First-principles data

According to DFT-r2SCAN, chalcopyrite ZnSnP2 in I-42d has a formation energy of -0.28 eV/atom. Experiment gives ZnSnP2 (I-42d) a formation enthalpy of -86.6 kJ/mol.
According to DFT-r2SCAN, LiNiAl5 in P4/mmm has a formation energy of -0.29 eV/atom.
According to DFT-r2SCAN, Mg3CuAl5 in P-3m1 has a formation energy of -0.06 eV/atom.
At the DFT-r2SCAN level, HfZrN2S in P3m1 shows a formation energy of -1.98 eV/atom.
According to DFT-r2SCAN, LiMg2Sn in I4/mmm has a formation energy of -0.24 eV/atom.
According to r²SCAN+rVV10, CsBePO4 in Pnma has a formation energy of -2.75 eV/atom.
According to r²SCAN+rVV10, KGeCl3 in R-3 has a formation energy of -1.47 eV/atom.
At the r²SCAN+rVV10 level, SrOsB in P4/nmm shows a formation energy of -0.20 eV/atom.
According to r²SCAN+rVV10, Ba2IrH5 in Pmn2_1 has a formation energy of -0.67 eV/atom.
According to DFT-r2SCAN, NaLiS in P6_3/mmc has a formation energy of -1.35 eV/atom.
According to DFT-r2SCAN, Mo3Re in Pmm2 has a formation energy of 0.05 eV/atom.
At the DFT-PBEsol level, La2Cu in C2/m shows a formation energy of -0.05 eV/atom.
At the DFT-r2SCAN level, Zr2OsN2 in I4/mmm shows a formation energy of -1.49 eV/atom.
According to DFT-PBE, HfZrN in P3m1 has a formation energy of -1.19 eV/atom.
According to DFT-r2SCAN, Li3Se in P63/m has a formation energy of -0.97 eV/atom.
According to DFT-r2SCAN, Y2O2S in Immm has a formation energy of -3.44 eV/atom.